Computed values

Crystal, Case, Functional, Remark, Al 2p binding energy shift with respect to the same atom without the defect [eV]
amorphous Al2O3 on an amorphous InGa3Zn2O8 substrate, Al atom (bonded to 4 O at 1.74 to 1.78 Å; 2.2 Å from the defect's centre; 0.1 Å into the amorphous InGa3Zn2O8 from the interface) at an O vacancy (charge 0; 0.2 Å into the amorphous InGa3Zn2O8 from the interface) in a stack, r2SCAN ΔSCF on HSE06 geometries, atoms' shifts narrowly missed their lab check; one small model of the interface; the frozen core made Al's shifts 12% off in test molecules, -0.09
amorphous Al2O3 on an amorphous SiO2 substrate, Al atom (bonded to 3 O at 1.78 to 1.86 Å and 1 Al at 2.67 Å; 1.6 Å from the defect's centre; 4.0 Å into the amorphous Al2O3 from the interface) at an O vacancy (charge -2; 5.2 Å into the amorphous Al2O3 from the interface) in a stack, HSE06 ΔSCF, atoms' shifts narrowly missed their lab check; one small model of the interface; the frozen core made Al's shifts 12% off in test molecules, -2.51